Within ωB97X-D3(BJ), the reactant complex of the gas-phase silylation IrCl3 + SiH4 → Ir(SiH3)Cl2 + HCl (triplet) is found to have a relative entropy at 298 K and 1 bar (vs. separated reactants) of -141.3 J/(mol K), an Ir···H separation in the additional bonding contact between the reactants of 1.62 Å, a Mayer bond order of the extra iridium–hydrogen bond connecting the two reactant fragments of 0.59, a Hirshfeld fragment charge (first reactant) of -0.10 e and a fragment spin population of reactant 1 of 2.02.
the reactant complex (RC) for the abstraction ReF6(g) + H(g) → ReF5(g) + HF(g) (total spin 1) was studied in ωB97X-D3(BJ), where its relative entropy at 298 K and 1 bar (vs. separated reactants) equals -31.6 J/(mol K), its Hirshfeld fragment charge (first reactant) equals 0.00 e and its fragment spin population of reactant 1 equals 1.01.
the reactant complex of the gas-phase oxidative addition Ir(C2H4)Cp + SiH2Cl2 → Ir(SiH2Cl)(C2H4)CpCl (spin-zero state) was studied in ωB97X-D3(BJ), where its relative entropy at 298 K and 1 bar (vs. separated reactants) equals -176.5 J/(mol K) and its Hirshfeld fragment charge (first reactant) equals -0.15 e.
the pre-reaction complex of the gas-phase protolysis MoO2Cl2 + H2O2 → MoO2(OOH)Cl + HCl (spin-zero state) was studied in ωB97X-D3(BJ), where its relative entropy at 298 K and 1 bar (vs. separated reactants) equals -152.4 J/(mol K) and its Hirshfeld fragment charge (first reactant) equals -0.08 e.
the entrance-channel complex of the gas-phase Co(CH2CHCH2)(CO)2 + NH3 → CoH(CH2CHCH2)(NH2)(CO)2 oxidative addition (spin-zero state) was studied in ωB97X-D3(BJ), where its relative entropy at 298 K and 1 bar (vs. separated reactants) equals -140.2 J/(mol K) and its Hirshfeld fragment charge (first reactant) equals -0.22 e.
the product-side complex on the gas-phase ligand-exchange pathway from ScBr3 + AlI3 to ScBr2I + AlBrI2 (spin-zero state) was studied in ωB97X-D3(BJ), where its relative entropy at 298 K and 1 bar (vs. separated reactants) equals -174.3 J/(mol K), its Br···Al separation in the additional bonding contact between the reactants equals 2.41 Å, its Mayer bond order of the extra bromine–aluminum bond connecting the two reactant fragments equals 0.68 and its Hirshfeld fragment charge (first reactant) equals 0.14 e.
Within ωB97X-D3(BJ), the product-side complex on the gas-phase ligand-exchange pathway from GaF3 + AlH3 to GaHF2 + AlH2F (spin-zero state) is found to have a relative entropy at 298 K and 1 bar (vs. separated reactants) of -134.2 J/(mol K), a Ga···Al separation in the additional bonding contact between the reactants of 2.71 Å, a Mayer bond order of the extra gallium–aluminum bond connecting the two reactant fragments of 0.19, a Ga···H separation in the additional bonding contact between the reactants of 1.69 Å, a Mayer bond order of the extra gallium–hydrogen bond connecting the two reactant fragments of 0.54 and a F···Al separation in the additional bonding contact between the reactants of 1.77 Å.
Within ωB97X-D3(BJ), the reactant complex of the gas-phase ligand exchange Cu(Me-amd) + SiH3N(CH3)2 → Cu(N(CH3)2) + SiH3N(C(CH3)(NCH3))(CH3) (singlet; Me-amd: N,N'-dimethylacetamidinate) is found to have a relative entropy at 298 K and 1 bar (vs. separated reactants) of -193.6 J/(mol K) and a Hirshfeld fragment charge (first reactant) of -0.12 e.